DFT results

formula, case, functional, remark, mean magnitude of the ¹⁷O quadrupolar coupling constant C_Q over 8 sites [MHz], smallest absolute ¹⁷O quadrupole coupling constant C_Q among 8 sites [MHz], ¹⁷O C_Q magnitude (max of 8 sites) [MHz], spread (1 s.d.) in the absolute value of the nuclear quadrupole coupling constant C_Q of ¹⁷O among 8 sites [MHz]
low-density amorphous InGaZnO₄ (4.75 g/cm³), hydroxyl's O at an O vacancy holding two H (charge +2), r2SCAN meta-GGA, such values missed their lab check; a learned potential made the glass; some sites include a lasting rearrangement of the glass, 6.62, 3.78, 8.11, 1.44